Calculated properties

Task: estimate the DFT-PBE result for rhombohedral Ga7AsP3Sb3 (R3, #146).
Answer: bulk modulus 59 GPa

Q: What does DFT (LDA) give for an ultrathin sheet of CdI2-type HfS2 (5-layer stack)?
A: The ionization potential is 6.40 eV.

In the lab, undoped LiF (NaCl structure, Fm-3m) shows a band gap of 13.6 eV.
Q: What does DFT-PBEsol give for a chlorine dopant on a fluorine site in cubic LiF (Fm-3m, #225) (1 out of 27)?
A: The calculated widest gap near the Fermi level is 7.872 eV and the calculated gap between filled and empty levels is 7.872 eV.

Task: estimate the DFT-PBEsol result for a (001)-oriented monoclinic ZrGeSi surface (C2/c, #15) (d_slab = 6.8 Å).
Answer: density of states within about 0.2 eV of the Fermi level 0.724 states/eV per atom

Q: What does PET-MAD-S 1.6 (machine-learned potential) give for orthorhombic Nb2W (Fmmm, #69)?
A: The formation energy is -0.04 eV/atom.

Q: What does DFT (LDA) give for a lead dopant on an indium site in wurtzite InP (P63mc, #186) (1 out of 18) (remark: doubtful)?
A: The substitution energy is 1.42 eV.

Task: estimate the PBE+D3(BJ) result for a neutral In vacancy in InAl3As4 (Amm2) (32-atom cell) (remark: doubtful).
Answer: net spin moment of the cell 0.173 μB and largest spin moment on one atom 0.027 μB

Q: What does DFT-r2SCAN give for a boron dopant on a silicon site in 3C-SiC (F-43m, #216) (1 out of 16) (remark: doubtful: it includes the strain energy of another functional's geometry)?
A: The substitution energy is 2.62 eV.

Q: What does DFT-PBE give for a (11-20)-oriented trigonal NiCu2Al surface (P3m1, #156) (d_slab = 4.0 Å)?
A: The mean distance to the nearest neighbour is 2.431 Å, the distance between the film's outermost nuclei is 3.093 Å and the shortest distance between two atoms is 2.383 Å.

Task: estimate the DFT (LDA) result for an antimony dopant on a tellurium site (3-fold site) in a sheet of GeBi2Te4 (1 out of 16) (remark: doubtful).
Answer: work function 5.42 eV

Q: What does PBE+D4 give for a neutral aluminum vacancy in rhombohedral GaAlAsSb (R3m, #160) (biaxial ε_∥ = +0.8%, (0001) plane in the ordered lattice's basis, cell size 28 atoms) (remark: doubtful: the moment doesn't fit the electron count, so bands are partly filled on this k-mesh)?
A: The calculated widest gap near the Fermi level is 0.619 eV and the calculated gap between filled and empty levels is 0.000 eV.

Task: estimate the DFT-PBE result for trigonal In5GaP5Sb (P3m1, #156).
Answer: lattice constant a 4.236 Å and lattice constant c 20.89 Å